tetragonal Rb4TeO5 (No. 79), (1 0 1) face / DFT-r2SCAN (remark: perhaps lowered by a distortion) / surface energy: 0.34 J/m2
ZrFe4Al (F-43m), (331) surface / DFT-r2SCAN / surface energy: 2.26 J/m2
orthorhombic K3PS4 (No. 62), (0 1 1) face / DFT-r2SCAN / surface energy: 0.25 J/m2
tetragonal Mo2MnB2 (No. 127), (2 1 0) face / DFT-r2SCAN / surface energy: 3.23 J/m2
SmNi4As2 (P42/mnm), (210) surface, no spin / DFT-r2SCAN / surface energy: 1.46 J/m2
orthorhombic TaRu2 (No. 62), (1 1 1) face / r²SCAN+rVV10 / surface energy: 3.35 J/m2
PdCu5Al2 (Pbam), (201) surface / DFT-r2SCAN / surface energy: 1.47 J/m2
rhombohedral Mg3MnNi8 (No. 160), (01-15) face / DFT-r2SCAN / surface energy: 1.92 J/m2
cubic Rb2InAlF6 (No. 225), (2 1 0) face / DFT-r2SCAN / surface energy: 0.27 J/m2
monoclinic Sr2As2O7 (No. 12), (1 1 0) face / DFT-r2SCAN / surface energy: 0.59 J/m2
orthorhombic ScHf3 (No. 63), (0 4 1) face / DFT-r2SCAN / surface energy: 1.83 J/m2
rhombohedral Y8CN3 (No. 166), (01-12) face / r²SCAN+rVV10 / surface energy: 1.17 J/m2
rhombohedral InSbTe3 (No. 160), (0001) face / r²SCAN+rVV10 / surface energy: 0.15 J/m2
YCoGa3Ge (I4mm), (116) surface, no spin / DFT-r2SCAN / surface energy: 1.24 J/m2
orthorhombic Mg2CdIn5 (No. 55), (0 4 1) face / DFT-r2SCAN / surface energy: 0.41 J/m2
trigonal CaBe2As2 (No. 164), (0001) face / DFT-r2SCAN / surface energy: 0.56 J/m2